Simulation summary

crystal, symmetry, case, method, remark, electron effective mass m* [mₑ]
Ba2GeO4, P21/c, on the lattice of Sr2GeO4, DFT-PBEsol, -, 0.45
La2SnBr2, R-3m, -, r2SCAN+D3(BJ), -, 0.39
Ga3AlSe2S2, P3m1, -, DFT (LDA), -, 0.51
CsHgN3O6, R3, -4.5% biaxial strain in the (0001) plane, WC, -, 0.46
NbVO5, Cc, +2% uniaxial strain along [010], DFT-PBEsol, doubtful, 1.69
KZnAs, P63/mmc, -, DFT-PBEsol, -, 0.05
Ba3ZrTi2O9, Amm2, -1% biaxial strain in the (001) plane, LAK, -, 0.71
MgCdS2, P3m1, +2% biaxial strain in the (10-10) plane, DFT-r2SCAN, -, 0.22